Calculated properties

tetragonal scandium copper nickel germanide (ScCuNiGe2) in I-4m2 by MACE-MPA-0 (machine-learned potential) → shear modulus (VRH average) 46.34 GPa, VRH-averaged elastic modulus E 123.0 GPa, elastic constant C11 154.9 GPa, elastic constant C12 87.51 GPa, elastic constant C13 97.93 GPa, elastic constant C33 210.5 GPa
tetragonal scandium nickel carbide (ScNiC2) in P4/nmm by PET-OMat-S (machine-learned potential) → shear modulus (VRH average) 87.22 GPa, VRH-averaged elastic modulus E 225.5 GPa, elastic constant C11 293.2 GPa, elastic constant C12 113.1 GPa, elastic constant C13 110.2 GPa, elastic constant C33 389.2 GPa
tetragonal Cd2GeSe4 in I-42m by PBEsol → shear modulus (VRH average) 13.40 GPa, VRH-averaged elastic modulus E 34.88 GPa, elastic constant C11 43.19 GPa, elastic constant C12 17.14 GPa, elastic constant C13 26.08 GPa
Mn2Nb2Cr3Ru in Pmmm by MACE-MPA-0 (machine-learned potential) → shear modulus (VRH average) 81.23 GPa, VRH-averaged elastic modulus E 215.2 GPa, Poisson's ratio from the Hill-averaged bulk and shear moduli 0.325, longitudinal sound speed in the polycrystalline material 6.223 km s⁻¹, transverse sound velocity vt of the polycrystalline aggregate 3.169 km s⁻¹, Debye temperature derived from elastic moduli 436.7 K
rhombohedral SbGaCl6 in R-3 by PBEsol → shear modulus (VRH average) 18.21 GPa, VRH-averaged elastic modulus E 44.76 GPa, elastic constant C11 46.52 GPa, elastic constant C12 8.22 GPa, elastic constant C13 21.66 GPa
orthorhombic CsKCdPb intermetallic in Ama2 by r2SCAN → shear modulus (VRH average) 5.39 GPa, VRH-averaged elastic modulus E 14.15 GPa, Poisson's ratio from the Hill-averaged bulk and shear moduli 0.312, longitudinal sound speed in the polycrystalline material 2.052 km s⁻¹, transverse sound velocity vt of the polycrystalline aggregate 1.072 km s⁻¹
MgSn4Se5 in I4/m by MACE-MPA-0 (machine-learned potential) → shear modulus (VRH average) 17.49 GPa, VRH-averaged elastic modulus E 45.82 GPa, elastic constant C11 80.00 GPa, elastic constant C12 18.64 GPa, elastic constant C13 16.29 GPa, elastic constant C33 99.84 GPa
tetragonal FeCo2PdNi4 intermetallic in P-4m2 by SevenNet-l3i5 (machine-learned potential) → shear modulus (VRH average) 84.25 GPa, VRH-averaged elastic modulus E 222.3 GPa, elastic constant C11 266.8 GPa, elastic constant C12 170.6 GPa, elastic constant C13 174.0 GPa, elastic constant C33 275.3 GPa